Computed values

When amorphous Al2O3 with a largely disordered BaIr overlayer, with 2 interfacial O atoms per nm² is calculated with r2SCAN (remark: a learned potential made the glass; this method failed its lab check), the effective workfunction Φ_eff is 3.420 eV.
We ran r2SCAN on amorphous ZrO2 with a largely disordered PbTi overlayer, with 7 interfacial O atoms per nm² (remark: a learned potential made the glass; this method failed its lab check) and found that its effective workfunction Φ_eff is 3.993 eV.
We ran r2SCAN on amorphous SiO2 with an AlMo overlayer (remark: a learned potential made the glass) and found that its effective workfunction Φ_eff is 3.957 eV, its Φ_m of the separated electrode is 4.239 eV and its work per unit area to separate the interface without relaxation is 0.764 J m⁻².
We ran r2SCAN on amorphous ZrO2 with a crystalline Au overlayer, with 7 interfacial O atoms per nm² (remark: a learned potential made the glass; this method failed its lab check) and found that its effective workfunction Φ_eff is 6.636 eV.
When amorphous HfSiO4 with a crystalline W3YN4 overlayer, with 2 interfacial O atoms per nm² is calculated with r2SCAN (remark: a learned potential made the glass; this method failed its lab check), the effective workfunction Φ_eff is 5.195 eV.
We ran r2SCAN on amorphous HfO2 with a crystalline TiC overlayer, with 7 interfacial O atoms per nm² (remark: a learned potential made the glass; this method failed its lab check) and found that its effective workfunction Φ_eff is 3.923 eV.
We ran r2SCAN on amorphous HfO2 with a crystalline PtRu overlayer (remark: a learned potential made the glass; this method failed its lab check) and found that its effective workfunction Φ_eff is 5.001 eV.
We ran r2SCAN on crystalline AlRe on amorphous HfO2 (remark: a learned potential made the glass; this method failed its lab check) and found that its effective workfunction Φ_eff is 4.044 eV.
We ran r2SCAN on HfW on amorphous ZrO2 (remark: a learned potential made the glass; this method failed a lab check: effective work function on HfO₂) and found that its effective workfunction Φ_eff is 3.693 eV.
When amorphous HfO2 with a Tc overlayer is calculated with r2SCAN (remark: a learned potential made the glass; this method failed a lab check: effective work function on HfO₂), the effective workfunction Φ_eff is 4.044 eV.
We ran r2SCAN on crystalline Ti3W on amorphous HfO2 with 7 O/nm² between them (remark: a learned potential made the glass; this method failed its lab check) and found that its effective workfunction Φ_eff is 3.862 eV.
We ran r2SCAN on amorphous ZrO2 with a crystalline Cu overlayer (remark: a learned potential made the glass; this method failed its lab check) and found that its effective workfunction Φ_eff is 4.303 eV.
When amorphous HfSiO4 with an Al3Sr overlayer is calculated with r2SCAN (remark: a learned potential made the glass; this method failed a lab check: effective work function on HfO₂), the effective workfunction Φ_eff is 3.758 eV.
We ran r2SCAN on amorphous ZrO2 with a CuIr overlayer (remark: a learned potential made the glass; this method failed a lab check: effective work function on HfO₂) and found that its effective workfunction Φ_eff is 4.297 eV.
When amorphous ZrO2 with a crystalline Ag overlayer, with 7 interfacial O atoms per nm² is calculated with r2SCAN (remark: a learned potential made the glass; this method failed its lab check), the effective workfunction Φ_eff is 6.304 eV.
When crystalline ZrC on amorphous ZrO2 with 2 O/nm² between them is calculated with r2SCAN (remark: a learned potential made the glass; this method failed its lab check), the effective workfunction Φ_eff is 3.664 eV.
When amorphous ZrO2 with a Pt3Au overlayer is calculated with r2SCAN (remark: a learned potential made the glass; this method failed a lab check: effective work function on HfO₂), the effective workfunction Φ_eff is 5.015 eV.
We ran r2SCAN on amorphous Al2O3 with a crystalline Zr overlayer, with 4.5 interfacial O atoms per nm² (remark: a learned potential made the glass; this method failed its lab check) and found that its effective workfunction Φ_eff is 3.550 eV.
When amorphous ZrO2 with a FeW overlayer is calculated with r2SCAN (remark: a learned potential made the glass; this method failed a lab check: effective work function on HfO₂), the effective workfunction Φ_eff is 4.163 eV.
When Co3Al on amorphous ZrO2 is calculated with r2SCAN (remark: a learned potential made the glass; this method failed a lab check: effective work function on HfO₂), the effective workfunction Φ_eff is 4.074 eV.
When amorphous HfO2 with a crystalline Mo3Hf overlayer, with 2 interfacial O atoms per nm² is calculated with r2SCAN (remark: a learned potential made the glass; this method failed its lab check), the effective workfunction Φ_eff is 3.845 eV.
We ran r2SCAN on amorphous HfSiO4 with a largely disordered BeNb overlayer, with 2 interfacial O atoms per nm² (remark: a learned potential made the glass; this method failed its lab check) and found that its effective workfunction Φ_eff is 4.059 eV.
When Ta3Ir on amorphous ZrO2 is calculated with r2SCAN (remark: a learned potential made the glass; this method failed a lab check: effective work function on HfO₂), the effective workfunction Φ_eff is 3.976 eV.
When Ta3Y on amorphous Al2O3 is calculated with r2SCAN (remark: a learned potential made the glass; this method failed a lab check: effective work function on HfO₂), the effective workfunction Φ_eff is 3.431 eV.
We ran r2SCAN on amorphous ZrO2 with a crystalline Ir3Al overlayer, with 4.5 interfacial O atoms per nm² (remark: a learned potential made the glass; this method failed its lab check) and found that its effective workfunction Φ_eff is 5.036 eV.
We ran r2SCAN on crystalline Cu3Ir on amorphous HfSiO4 with 2 O/nm² between them (remark: a learned potential made the glass; this method failed its lab check) and found that its effective workfunction Φ_eff is 5.300 eV.
When amorphous Al2O3 with a crystalline Ta overlayer is calculated with r2SCAN (remark: a learned potential made the glass; this method failed its lab check), the effective workfunction Φ_eff is 3.829 eV.
We ran r2SCAN on amorphous Al2O3 with a Hf3Pb overlayer (remark: a learned potential made the glass; this method failed a lab check: effective work function on HfO₂) and found that its effective workfunction Φ_eff is 3.840 eV.
We ran r2SCAN on Tc3Al on amorphous Al2O3 (remark: a learned potential made the glass; this method failed a lab check: effective work function on HfO₂) and found that its effective workfunction Φ_eff is 4.125 eV.
When Sc3Ti on amorphous Al2O3 is calculated with r2SCAN (remark: a learned potential made the glass; this method failed a lab check: effective work function on HfO₂), the effective workfunction Φ_eff is 3.435 eV.
When amorphous ZrO2 with a crystalline Mo3YN4 overlayer is calculated with r2SCAN (remark: a learned potential made the glass; this method failed its lab check), the effective workfunction Φ_eff is 3.671 eV.
When largely disordered MoSr on amorphous HfO2 with 7 O/nm² between them is calculated with r2SCAN (remark: a learned potential made the glass; this method failed its lab check), the effective workfunction Φ_eff is 3.258 eV.